First-principles data

HBr adsorption complex on clean Cu(110), coverage 0.93 per nm², reacted: split into Br (on Cu) and H (on Cu), 1 Br-H bond opened
functional: r2SCAN+rVV10
net Bader charge on the adsorbate's original atoms: -0.79 e
work function change on adsorption: 0.29 eV